First-principles data

Formula; System; Theory; Remark; Result
Ge(111), with one H on each top Ge atom; "etch step Cl2(g) → Cl (on a further Ge) + Cl (on a further Ge), with the surface's Ge-Ge and Ge-Ge parted, and Ge-H formed (the first reaction of Cl2 near the Ge-Ge back bond of (*Ge)2GeCl2; once the site has reacted with 1 HCl), 1.25 nm² cell"; r2SCAN+rVV10; -; "zero-point contribution to the activation barrier measured from the adsorbed reactant -0.02 eV; ZPE correction to E_TS (referenced to the separated reactants) -0.02 eV; ΔZPE_ads (before reaction) 0 eV; ZPE(product) − ZPE(separated reactants) 0.00 eV"
α-cristobalite SiO2(101) with a single-silanol density of 4.9 nm⁻²; "reaction O-Y(C5H5)2* + H2O → O-Y(C5H5)(OH)* + CpH (co-reactant's ligand exchange; following O-H* + YCp3 → O-Y(C5H5)2* + CpH; the grafted Y is bonded to one O and one OH of the surface), periodic cell with a 1.63 nm² cross section"; r2SCAN+rVV10; -; "zero-point vibrational energy (ZPVE) correction to the barrier from the adsorbed state -0.13 eV; ΔZPE‡ relative to the separated reactants -0.05 eV; ZPE correction to the reaction energy from separated reactants to separated products 0.00 eV"
β-Si3N4(0001) with 6.0 OH and 6.0 NH per nm²; etch step (*N)2(*NH)SiF + HCl(g) → (*N)2SiClF···*NH2 (HCl adding across the Si-N back bond (to *NH)), 1.50 nm² cell; r2SCAN+rVV10; the surface is metastable, as it has a lower form; "zero-point contribution to the activation barrier measured from the adsorbed reactant 0.10 eV; ΔZPE_ads (before reaction) 0.06 eV"